Simulation summary

* α-cristobalite SiO2(101) with 4.9 single silanols per nm², reaction O-AlMe(OiPr)* + N2O → O-Al(OMe)(OiPr)* + N2 (oxidant's insertion; following O-H* + AlMe2(OiPr) → O-AlMe(OiPr)* + CH4; the grafted Al is bonded to one O and one OH of the surface), 1.63 nm² cell: r2SCAN+rVV10 saddle-point distance R(Al···O) of the bond formed in the reaction 1.87 Å, saddle-point distance R(C···O) of the bond formed in the reaction 2.20 Å, TS bond length of the scissile Al-C bond 2.08 Å, TS bond length of the scissile O-N bond 1.53 Å, saddle-point imaginary-mode frequency (lower bound) 734 cm^-1